- MgTe (magnesium telluride) (space group R-3m, rhombohedral), two-dimensional structure, 4-layer slab: PBEsol+D3(BJ) IP 5.68 eV
- MgCu2SiSe3Te (space group Cm, monoclinic), (010)-oriented surface, t_film = 8.2 Å: DFT (PBEsol) IP 5.53 eV
- stannite Cu2HgSiTe4, (100)-oriented surface, t_film = 9.1 Å: DFT (r2SCAN) IP 4.97 eV
- Rb3LaCl6 (rubidium lanthanum chloride) (space group C2/m, monoclinic), (010)-oriented surface, t_film = 8.0 Å: TM IP 6.69 eV
- GaAl3P2Sb2 (space group Cm), (010) surface, 10.3 Å film: DFT (r2SCAN) IP 5.38 eV
- HfSnPtSe6 (hafnium tin platinum selenide), substitutional Pb impurity at the Sn site (PbSn) in a sheet, 1/4 substitution: DFT (r2SCAN) IP 6.09 eV
- ordered BiSbSe1.5Te1.5, neutral antisite Sb on the Te sublattice (SbTe) (6-fold site) in a sheet, 20-site supercell: TASK IP 5.24 eV
- TlCrOsO6 (thallium chromium osmium oxide) (space group P312, trigonal), (11-20)-oriented surface, t_film = 7.6 Å: hybrid DFT (HSE06) IP 6.88 eV
- double perovskite Ba2CaWO6 (space group Fm-3m, cubic), (110)-oriented surface, t_film = 11.8 Å: DFT (r2SCAN) IP 5.28 eV
- InAlS3 (indium aluminum sulfide) (space group Cmc2_1, orthorhombic), two-dimensional structure, 3-layer slab: r2SCAN+D3(BJ) IP 7.13 eV
- Sb2S2Te (space group R-3m, rhombohedral), two-dimensional structure, 3-layer slab: HSE06+D3 IP 6.13 eV
- LiBaGaP2 (lithium barium gallium phosphide) (space group C2/m, monoclinic), (100)-oriented surface, t_film = 10.8 Å: r2SCAN+D3(BJ) IP 3.27 eV